DFT results

Within HISS, a (100) slab of strontium oxide SrO$_2$ (Immm) (slab thickness = 6.3 Å) is found to have a conduction band minimum below the vacuum level of 0.80 eV. A (100) slab of rubidium indium iodide RbIn$_4$I$_5$ (I4/m) (slab thickness = 10.9 Å) was studied in TASK, where its conduction band minimum below the vacuum level equals 1.51 eV. Within rVV10, a two-dimensional structure of In$_2$Ga$_4$Te$_5$Se (Cm) (1 ML) (remark: doubtful) is found to have a conduction band minimum below the vacuum level of 3.98 eV. A (11$\bar{2}$0) slab of strontium indium aluminum germanide SrInAlGe$_2$ (P3m1) (slab thickness = 4.4 Å) was studied in PBEsol, where its conduction band minimum below the vacuum level equals 3.61 eV. A (001) slab of cesium lithium copper bromide CsLiCu$_2$Br$_4$ (I222) (slab thickness = 13.5 Å) was studied in HISS+SOC, where its conduction band minimum below the vacuum level equals 2.41 eV. Within r2SCAN+rVV10, a sheet of Bi2SbGaTe6 (Pm) (1 layer) is found to have a conduction band minimum below the vacuum level of 4.92 eV. Within HSE06, cubic Rb$_3$Bi(110) (Fm$\bar{3}$m) (slab thickness = 9.5 Å) is found to have a conduction band minimum below the vacuum level of 2.59 eV. A (010) slab of magnesium hafnium oxide MgHf$_2$O$_5$ (Cmcm) (slab thickness = 10.3 Å) was studied in LDA, where its conduction band minimum below the vacuum level equals 3.97 eV.